Simulation summary

HSE06 with spin–orbit coupling run on Ba3CaSb2O9 (C2/c), holes (remark: The holes are so heavy that they may hop rather than move in bands, which the calculation assumes) finished: thermoelectric power (TEP) at room temperature with doping of 1e+18 per cubic centimetre = 752 uV/K, thermoelectric power (TEP) at room temperature with doping of 1e+19 per cubic centimetre = 554 uV/K, thermoelectric power (TEP) at room temperature with doping of 1e+20 per cubic centimetre = 357 uV/K, thermoelectric power (TEP) at room temperature with doping of 1e+21 per cubic centimetre = 168 uV/K
DFT (r2SCAN) run on rhombohedral SrSc₃(BO₃)₄ (R32) finished: average vibrational frequency of the strontium atoms = 119 cm^-1, average vibrational frequency of the scandium atoms = 239 cm^-1, average vibrational frequency of the boron atoms = 851 cm^-1, average vibrational frequency of the oxygen atoms = 466 cm^-1
r²SCAN+rVV10 run on tetragonal ordered MgTe₀.₂₅Se₀.₅S₀.₂₅ (P4̄m2) finished: nearest-neighbour Mg–S distance = 2.48 Å, nearest-neighbour Mg–Se distance = 2.57 Å, nearest-neighbour Mg–Te distance = 2.74 Å
HSE06 with spin–orbit coupling run on rutile SnO2 (P42/mnm), holes finished: thermoelectric power (TEP) at room temperature with doping of 1e+18 per cubic centimetre = 538 uV/K, thermoelectric power (TEP) at room temperature with doping of 1e+19 per cubic centimetre = 341 uV/K, thermoelectric power (TEP) at room temperature with doping of 1e+20 per cubic centimetre = 162 uV/K, thermoelectric power (TEP) at room temperature with doping of 1e+21 per cubic centimetre = 52 uV/K